1. Pd2Fe2Co3 [R3m]: r2SCAN electronic DOS in a window of about ±0.2 eV centered on the Fermi energy 0.827 states/eV per atom, spin polarisation near the Fermi level -66.02 %, maximum local spin moment 3.128 Bohr magnetons
2. InZn2PN4 [I-4]: PBEsol static εr 11.3